Computed values

When VBr$_{2}$Cl (Fddd, No. 70) is calculated with r2SCAN, the volume per atom is 27.5 Å³/atom.

We ran r2SCAN+rVV10 on Cs$_{2}$AgBiF$_{11}$ (P1, No. 1) (remark: the magnetic order is undecided) and found that its net magnetic moment μ is 0.07 μB/atom.

We ran r2SCAN+rVV10 on CH$_{4}$O$_{3}$Se (P-1, No. 2) and found that its net magnetic moment μ is 0.00 μB/atom.

We ran r2SCANh on chalcopyrite CuBTe$_{2}$ and found that its ΔE$_{f}$ is 0.06 eV atom⁻¹.

When AcBi2NiReO9 (P21) is calculated with r2SCAN+U, the volume per atom is 13.9 Å³/atom.

We ran r2SCAN on TaVMo$_{2}$C$_{4}$ (P-3m1, No. 164) and found that its net magnetic moment μ is 0.12 μB/atom.

We ran r2SCAN on Li$_{3}$Y$_{3}$NiSi$_{2}$ (P-62m, No. 189) and found that its D$_{calc}$ is 3.73 g/cm3 and its E$_{coh}$ is 3.88 eV atom⁻¹.

When TiMo2AlC2 (P63/mmc) is calculated with r2SCAN, the net magnetic moment μ is 0.00 μB/atom.

We ran HSE06 on Ra$_{2}$PaSbO$_{6}$ (R-3, No. 148) and found that its calculated E$_{gap}$ is 3.22 eV.

When lithium iodide (LiI) (C2/c, No. 15) is calculated with PBE, the modulus of rigidity is 2.5 GPa. In the lab, LiI (NaCl structure, Fm-3m) shows a shear modulus of 10.89 GPa (polycrystal, 298 K, Voigt-Reuss-Hill average of single-crystal constants, from single-crystal elastic constants).

When Zn2SnGeN4 (I-42m) is calculated with HSE06, the calculated min. direct gap is 1.76 eV.

When W$_{5}$CoC$_{6}$ (P-62m, No. 189) is calculated with r2SCAN, the ΔE$_{f}$ is 0.09 eV atom⁻¹.